Computed values

CuSiO₃ (space group Pmma, No. 51) by harmonic phonons (r²SCAN+U+rVV10, with PBEsol+U's Born charges) -> r2SCAN+U frequency of the lowest zone-center optical mode (imaginary reported as negative) 46 cm⁻¹, r2SCAN+U maximum zone-center phonon frequency without the nonanalytic correction 1096 cm⁻¹, lowest phonon frequency at cell-doubling wave vectors (r2SCAN+U, negative if imaginary) 35 cm⁻¹, highest lattice vibrational frequency from r2SCAN with a Hubbard U correction 1096 cm⁻¹
Ac2FeAlO6 (space group P4/nbm) by harmonic phonons (r²SCAN+U, with PBEsol+U's Born charges) -> r2SCAN+U frequency of the lowest zone-center optical mode (imaginary reported as negative) 58 cm⁻¹, r2SCAN+U maximum zone-center phonon frequency without the nonanalytic correction 713 cm⁻¹, lowest phonon frequency at cell-doubling wave vectors (r2SCAN+U, negative if imaginary) 35 cm⁻¹, r2SCAN+U most negative phonon frequency (0 if no imaginary modes) 0 cm⁻¹, highest lattice vibrational frequency from r2SCAN with a Hubbard U correction 713 cm⁻¹, average phonon frequency (r2SCAN+U) 325 cm⁻¹